PBE+D3 gives Na2Ti3O7 (No. 11) (remark: the highest of several in any direction) a longitudinal optical phonon frequency at the Γ point of 935 cm^-1.